{"formula": "N_O defect in amorphous InGaZnO4", "case": "at an O site originally bonded to Ga at 1.82 Å, Zn at 2.01 Å, In at 2.11 Å", "xc": "HSE06 (relaxed in HSE06)", "remark": "a learned potential made the glass; not checked against measurements, and a related check on crystals missed; one site in one model", "V_O filling energy per ½N2 (charge 0 vacant, -1 occupied, εF at the CBM, negative if energy is released) [eV]": -0.06, "V_O filling energy per ½N2 (charge +2 vacant, -1 occupied, εF at the CBM, negative if energy is released) [eV]": -0.59}